Simulation summary

We ran r2SCAN on one additional He atom incorporated in an amorphous Ta<sub>4</sub>N<sub>5</sub> matrix (model-averaged, top saddle of the lowest-energy percolating diffusion path) (remark: a learned potential made the glass) and found that its distance from He to the nearest host atom is 1.90 Å and its N<sub>c</sub> of He is 6.